Computed values

Task: estimate the hybrid DFT (HSE06) result for silicon-site scandium (Sc_Si) in 4H-SiC (4H polytype, charge 0, spin 1/2, on the quasi-cubic site of Si, about Cs symmetry, nucleus: Si with 4 C at 1.87 to 1.88 Å, 1.87 Å from the atom with the most spin, mean of 3 alike) (remark: the isotropic part lacks core polarization).
Answer: ²⁹Si A-tensor principal component of least magnitude 25.7 MHz, median-magnitude eigenvalue of A(²⁹Si) 27.1 MHz and largest-magnitude principal component of A(²⁹Si) 28.4 MHz